Simulation summary

[r2SCAN] Ca9As2Se6 (space group P-31m), (2-1-11) surface: E_surf = 0.63 J m-2
[r2SCAN] Ba3Ca4H12BrCl (space group P-6), (21-30) surface: E_surf = 0.47 J m-2